DFT results

We ran v2-sregTM on a neutral aluminum vacancy defect (Vac_{Al}) (next to 5 Al, 4 Cu and 2 Ir) in Ir2Cu3Al5 intermetallic in C2/m, no. 12 (periodic cell with 30 atoms) and found that its density of electronic states g(E) within roughly 0.4 eV on either side of the Fermi level is 0.346 states/eV per atom.

We ran HSE06 on Pt substituting for Pb (site 2 of 2) in Pb3O4 in Pbam (1 in 12) and found that its substitutional energy is 2.00 eV.

When a neutral C vacancy (site 3 of 3) in Ti3C2O in C2/m (36-atom cell) is calculated with HSE06, the density of electronic states g(E) within roughly 0.4 eV on either side of the Fermi level is 0.294 states/eV per atom.

When CrPtPdNi intermetallic in F222, no. 22 is calculated with PBEsol, the lattice parameter along the a axis is 5.340 Å, the length of lattice vector b is 5.342 Å and the c lattice constant is 7.332 Å.

We ran rev-vdW-DF2 on the (10-10) surface of La4AsTe3 in R-3m (5.1 Å film) and found that its density of electronic states g(E) within roughly 0.2 eV on either side of the Fermi level is 0.550 states/eV per atom.

When substitutional lanthanum on the strontium site (La_{Sr}) in SrCa2Ga2 intermetallic in P4/mbm, no. 127 (1/6 substitution) is calculated with r2SCAN+SOC (remark: doubtful: it includes the strain energy of another functional's geometry), the substitutional energy is -0.06 eV.

When the (010) surface of TaWSi in Ima2 (6.0 Å film) is calculated with PBEsol, the E_vac − EF is 4.19 eV.

We ran DSH on neutral interstitial lithium (Li_{i}) in SrPbTi2O6 (strontium lead titanium oxide) in P-1, no. 2 (periodic cell with 40 atoms) (remark: doubtful) and found that its net μ_spin per cell is 0.000 Bohr magnetons and its largest atomic spin magnetic moment is 0.079 Bohr magnetons.